DFT results

compound, system, theory, remark, activation barrier (from the adsorbed state) [eV], transition-state energy (relative to the separated reactants) [eV], reverse barrier (from the adsorbed products) [eV], "overall barrier (largest rise from any state to a later one, desorption included) [eV]"
OH-terminated α-Al2O3(0001) with a bridging-OH coverage of 15.3 per nm², "reaction O-HfCl3* + H2O → O-HfCl2(OH)* + HCl (co-reactant's ligand exchange; following O-H* + HfCl4 → O-HfCl3* + HCl; the grafted Hf is bonded to one O and two OH of the surface), surface supercell of 1.37 nm²", HSE06-D3(BJ)//r²SCAN+rVV10, r2SCAN+rVV10 missed its lab check on barriers, 0.78, 0.05, 0.14, 1.21